Task: estimate the PET-OMat-S (machine-learned potential) result for Cd-site Ag (AgCd) in CdO2Zn (space group P3m1) (1-in-9 replacement).
Answer: energy of substitution 2.58 eV

Task: estimate the PBE result for the (11-20) ClMg2P surface (space group P-6m2) (11.2 Å thin film).
Answer: electron affinity 3.34 eV